Within optB88-vdW//rev-vdW-DF2, the H-transfer step from adsorbed CH3CH2CH2CH2 to the Ru(0001) surface, CH3CH2CH2CH2* → CH3CH2CH2CH* + H* (remark: the same calculation in rev-vdW-DF2 missed its lab check) is found to have an activation barrier from the adsorbed reactant of 0.39 eV. N2H4(ad) → 2 NH2(ad) on Mo(110) (CH2CHCH2 precoverage: 2.7 nm⁻²) (surface cell area 1.12 nm²) was studied in r2SCAN+rVV10//rev-vdW-DF2 (remark: the same calculation in rev-vdW-DF2 missed its lab check on clean surfaces' barriers), where its activation barrier from the adsorbed reactant equals 0.22 eV, its reverse activation barrier from the separately adsorbed products equals 3.41 eV and its energy of the transition state less that on the clean surface, both relative to the gas equals 0.53 eV.